DFT results

## Zn3Sb2P4 (space group #215)
r2SCAN+rVV10 results
remark: doubtful
density of states within about 0.2 eV of the Fermi energy: 0.177 states/eV per atom

## TaW (space group #65), under biaxial strain of -1.2% in the (100) plane
EAM (force field) results
remark: without LO-TO splitting
top zone-centre optical mode: 203 1/cm

## CoNiO3 (space group #148), under biaxial strain of -3% in the (0001) plane
DFT-PBEsol results
remark: doubtful
E(ε) − E(0): 20.88 meV/atom

## HgZnSTe (space group R3m)
PET-OMat-S (machine-learned potential) results
remark: without LO-TO splitting
top zone-centre optical mode: 277 1/cm

## TaSbO5 (space group #63)
PET-OMat-S (machine-learned potential) results
lowest optical-branch frequency at the BZ center (negative for an imaginary mode): -144.6 1/cm

## VWN2 (space group #31), under biaxial strain of +3% in the (001) plane
PET-OMat-S (machine-learned potential) results
E(ε) − E(0): 13.06 meV/atom
average in-plane stress (tensile positive): 6.780 GPa

## yttrium indium oxide (space group #155)
r2SCAN+D3(BJ) results
remark: doubtful
hole effective mass (harmonic mean over directions): 1.621 m0

## Au2AgSn (space group #225)
DFT-PBEsol results
atomic volume: 18.7 Å^3/atom